First-principles data

CoRhP [F-43m], (100) surface, no spin | DFT (r2SCAN) | surface energy 2.14 J/m2
AlAgRb₂Sb₂ [Ibam, No. 72] | r²SCAN+rVV10 | energy of formation -0.44 eV/atom
AlLaN₂ [Pna2₁, No. 33] | DFT (r2SCAN) | net moment 0.00 μB/atom
boron oxyfluoride (BOF) [Pbca, No. 61], (001) surface | DFT (r2SCAN) | surface energy 0.03 J/m2
Ga₂ZnLi₄ [R3̄m, No. 166] | DFT (r2SCAN) | volume 14.7 Å³/atom
nitrogen trifluoride (NF₃) [R3m, No. 160] | r²SCAN+rVV10, harmonic | lowest optical phonon at Γ (negative if imaginary) by r2SCAN 43 cm⁻¹ | highest phonon at Γ without the LO shift by r2SCAN 1044 cm⁻¹ | lowest phonon among the waves that double the cell (negative if imaginary) by r2SCAN -29 cm⁻¹ | most imaginary phonon (negative, or 0 if there is none) by r2SCAN -29 cm⁻¹ | top of the phonon spectrum by r2SCAN 1060 cm⁻¹
In₂GeS(100) surface [Pna2₁, No. 33] | DFT (r2SCAN) | surface energy 0.47 J/m2
NbBO₄(101) surface [I4₁/amd, No. 141] | r²SCAN+rVV10 | surface energy 1.13 J/m2
AgGaGeSiAs4 [I-4] | DFT (r2SCAN) | net moment 0.00 μB/atom
Ge4Te5 [P-3m1] | r²SCAN+rVV10 | shear modulus 16 GPa | Young's modulus 41 GPa
BaCaTaN3 [C2/c] | DFT (r2SCAN) | volume 17.8 Å³/atom
RbSbTeO6 [Imma], element: Rb | r²SCAN, harmonic | lowest optical phonon at Γ (negative if imaginary) by r2SCAN 53 cm⁻¹ | highest phonon at Γ without the LO shift by r2SCAN 855 cm⁻¹ | lowest phonon among the waves that double the cell (negative if imaginary) by r2SCAN 15 cm⁻¹ | most imaginary phonon (negative, or 0 if there is none) by r2SCAN 0 cm⁻¹ | top of the phonon spectrum by r2SCAN 877 cm⁻¹ | mean phonon frequency by r2SCAN 368 cm⁻¹
Ru₃Ti₃AsP₂(121) surface [Pnma, No. 62] | r²SCAN+rVV10 | work function 4.33 eV
CrGa₅Mn₄Ag₅Te₁₅ [Cm, No. 8] | DFT (r2SCAN) | volume 30.9 Å³/atom
InGeAsS [R3m, No. 160], donors: 5, acceptors: 5, bias: 0.3 | Kwant, on bands from HSE06 with spin-orbit coupling | tunnelling current at a reverse bias of 0.3 V 4.6 log₁₀ of A/cm² | tunnelling resistance at zero bias -3.7 log₁₀ of Ω cm² | peak forward tunnelling current 1.7 log₁₀ of A/cm²
W₃Ni₂Cs₂O₁₂ [P2₁3, No. 198], temperature: 300 | Boltzmann equation in r²SCAN+U | mean width of the phonons, as a share of their frequency, in r2SCAN+U at 300 K 6.0 % | share of the lattice thermal conductivity that is tunnelling between modes in r2SCAN+U at 300 K 61 %
Nb₃Ba₅O₁₁ [P4/mmm, No. 123] | DFT (r2SCAN) (remark: the magnetic order is undecided) | net moment 0.01 μB/atom
Sr3Ir2O8 [P21/m] | DFT (r2SCAN) | largest atomic moment 0.79 μB | magnetisation 0.00 T | lead of parallel spins over the best other order -21 meV per magnetic atom
Han purple (BaCuSi₂O₆) [I4/mmm, No. 139] | r²SCAN+U with the gap of HSE06, with independent particles | film's extinction coefficient k at 248 nm 0.18 | film's refractive index n at 248 nm 1.87
beta-Li3N [P63/mmc], temperature: 300, bands: hse06, doping: 19 | Boltzmann transport at a constant relaxation time (r²SCAN's bands fitted to HSE06's, with spin-orbit coupling) | Seebeck coefficient with 10¹⁹ holes per cm³ at 300 K from the bands alone 452 μV/K | conductivity mass with 10¹⁹ holes per cm³ at 300 K 1.88 mₑ | complexity factor with 10¹⁹ holes per cm³ at 300 K 2.4 | peak power factor with holes at 300 K for 10 fs 13.5 μW/(cm K²) | peak power factor with holes at 300 K for 10 fs along the best axis 17.0 μW/(cm K²) | ratio of the best axis's peak power factor with holes at 300 K to the worst axis's at that doping 2.6
Ca2Tc6Zn7 [P31m] | DFT (r2SCAN) | density 7.01 g/cm³ | energy above competing phases 93 meV/atom | cohesive energy 3.55 eV/atom | states at Fermi level 0.43 per eV per atom
PdTl₂Se₂ [Pbam, No. 55] | hybrid DFT (HSE06) | calculated least direct gap 1.07 eV | density 8.44 g/cm³ | energy above competing phases 16 meV/atom
Al₆N₅ [P3m1, No. 156] | DFT (r2SCAN) | width of the clear window above the lowest plasmon 0.00 eV | width of the hyperbolic range of photon energy 0.65 eV | chroma C* 40 | lightness L* 65 | redness a* 6 | yellowness b* 39
ZnPd₃Ca₂(022̄1) surface [R3̄m, No. 166] | DFT (r2SCAN) | work function 3.35 eV